DFT results

Calculations on an unsupported 6-cation-layer ZrO$_{2}$ (001) slab cleaved from the monoclinic P21/c phase (2x1 cell, bare film, Ca-doped at 1 Zr sites with 1 O vacancy, cell area 54 Å², dopants in the 2nd cation layer) with r2SCAN on r2SCAN+rVV10 geometries (remark: the same calculation in r2SCAN+rVV10 missed its lab check; includes a move of the O vacancy to the surface; the doped film is only metastable with the dopants in the middle) yield an E$_{seg}$(Ca) vs. slab center, negative means segregation is favored of -0.762 eV per Ca.

Calculations on free-standing wz-ZnO(10$\bar{1}$0) (bulk space group P6_3mc, thickness of 6 cation layers) (unpassivated slab, 2×1 in-plane supercell, 1 Ca in place of Zn per 34 Å², dopants in the outermost cation plane) with one-shot HSE06 on r2SCAN+rVV10 orbitals and geometries (remark: the same calculation in r2SCAN+rVV10 missed its lab check) yield an E$_{seg}$(Ca) vs. slab center, negative means segregation is favored of -0.386 eV per Ca.